Computed values

compound; space group; case; theory; remark; result
B2ClBr5; Pm; -; PET-MAD-S 1.6+D3(BJ) (machine-learned potential); -; lowest zone-centre optic mode frequency (negative when imaginary) 27.39 cm-1
InGa2AlAs4 (indium gallium aluminum arsenide); P-42m; -; r2SCAN meta-GGA; -; lowest zone-centre optic mode frequency (negative when imaginary) 66.26 cm-1
VCrB2 (vanadium chromium boride); Amm2; under 5 GPa; HSE12s; -; lowest zone-centre optic mode frequency (negative when imaginary) 294.5 cm-1
Cs3RbLi2P2 (cesium rubidium lithium phosphide); Pm; +3% axial strain along [100] at fixed cross-section; r2SCAN meta-GGA; -; "lowest zone-centre optic mode frequency (negative when imaginary) 34.52 cm-1; mean electronic dielectric constant ε_∞ 5.441; mean long-wavelength refractive index 2.333"
W2ZnSi3 (tungsten zinc silicide); P4mm; -; PET-OMat-S (machine-learned potential); -; lowest zone-centre optic mode frequency (negative when imaginary) 113.5 cm-1
Ru4GeSi; P4/mmm; -; HSE06 hybrid DFT; -; lowest zone-centre optic mode frequency (negative when imaginary) 102.9 cm-1
Sr2EuCaMg2 intermetallic; I4/mmm; -; DFT (PBEsol); not the ground state; lowest zone-centre optic mode frequency (negative when imaginary) 51.27 cm-1
SnCSi; P-3m1; -; MACE-MPA-0 (machine-learned potential); -; lowest zone-centre optic mode frequency (negative when imaginary) 59.55 cm-1
TiPdGe (titanium palladium germanide); P-62m; (0001) biaxial strain, ε = +3.6%; r2SCAN meta-GGA; -; lowest zone-centre optic mode frequency (negative when imaginary) 65.97 cm-1
TaHf2MoCo2; Fmm2; -; DFT (PBEsol); -; "lowest zone-centre optic mode frequency (negative when imaginary) 83.68 cm-1; total EPC strength λ 0.646; mean free path l_e of conduction electrons at 300 K 2.081 nm"
Ir2Cd3 intermetallic; P-3m1; -; r2SCAN meta-GGA; -; lowest zone-centre optic mode frequency (negative when imaginary) 73.99 cm-1
AgCd2AlS4 (silver cadmium aluminum sulfide); I-42m; -; PET-MAD-S 1.6 (machine-learned potential); -; "lowest zone-centre optic mode frequency (negative when imaginary) 45.46 cm-1; average lattice thermal conductivity at 300 K 2.235 W/(m·K); lattice thermal conductivity κ_⊥ (normal to c) at 300 K 2.292 W/(m·K); κ_L along the c axis at 300 K 2.119 W/(m·K); average lattice thermal conductivity of the isotopically pure crystal at 300 K 2.247 W/(m·K)"
LaScGa2; P4/mmm; -; HSE06 hybrid DFT; -; lowest zone-centre optic mode frequency (negative when imaginary) 85.59 cm-1
WC-type niobium mononitride; -; sheared by +3% between the [11-20] and [1-100] axes; r2SCAN meta-GGA; -; lowest zone-centre optic mode frequency (negative when imaginary) 516.2 cm-1
PdNiCuSn intermetallic; I-4m2; -; SevenNet-0 (machine-learned potential); -; lowest zone-centre optic mode frequency (negative when imaginary) 86.63 cm-1
GaAl3BAs5; R3m; -; DFT (PBEsol); -; lowest zone-centre optic mode frequency (negative when imaginary) 47.50 cm-1
MgMnNi2C (magnesium manganese nickel carbide); P4/mmm; -; r2SCAN meta-GGA; "not the ground state; doubtful"; lowest zone-centre optic mode frequency (negative when imaginary) 132.3 cm-1
Nb3MoRu2; Cmmm; -; PET-OMat-S (machine-learned potential); -; lowest zone-centre optic mode frequency (negative when imaginary) 116.2 cm-1
RbKNaRhH6; P3m1; -; DFT (PBEsol); -; "lowest zone-centre optic mode frequency (negative when imaginary) 70.55 cm-1; mean electronic dielectric constant ε_∞ 2.900; mean long-wavelength refractive index 1.703; n_e − n_o -0.038"
BaPt2Zn2; I4/mmm; +3.38% shear strain between [100] and [001]; DFT (PBEsol); -; lowest zone-centre optic mode frequency (negative when imaginary) 60.49 cm-1
ScAgCd2; Fm-3m; +0.8% biaxial strain in the (111) plane; HSE06 hybrid DFT; -; lowest zone-centre optic mode frequency (negative when imaginary) 96.58 cm-1
SrLuO4 (strontium lutetium oxide); Cm; -; HSE06 hybrid DFT; doubtful: a missing or small moment may come from starting with too little spin, or none; lowest zone-centre optic mode frequency (negative when imaginary) -170.2 cm-1
In4Se3S; R3m; under 2 GPa; rVV10; -; lowest zone-centre optic mode frequency (negative when imaginary) 26.55 cm-1
Ti4Nb3 intermetallic; R-3m; -; PET-OMAD-S (machine-learned potential); doubtful: it relaxed to a cell whose proportions differ from the given one's by over 8%; lowest zone-centre optic mode frequency (negative when imaginary) 39.74 cm-1